Formula  Symmetry  Theory  Free-carrier plasma frequency [eV]  rms electron group velocity at E_F [×10⁵ m/s]  Minimum plasma frequency [eV]  Largest intraband plasma frequency [eV]  Resistivity × MFP along the best axis [×10⁻¹⁶ Ω m²]
CuMn3O8  R-3m  r2SCAN+U  0.22  1.02  0.19  0.26  814